Simulation summary

[GGA-PBEsol] Cs2RbAsF6 in Fm-3m, (110) surface, 13.3 Å film: surface energy = 0.2 J/m²
[PET-MAD-S 1.6 (machine-learned potential)] PdMoTi₂ (110) surface in Fm3̄m, 11.0 Å film: surface energy = 2.5 J/m²
[HISS] LiTl in Pm-3m, (110) surface, 21.7 Å film (remark: doubtful: it includes the strain energy of another functional's geometry): surface energy = 0.6 J/m²
[GGA-PBEsol] GaCuPt₄ (100) surface in C2/m, 11.0 Å film: surface energy = 2.0 J/m²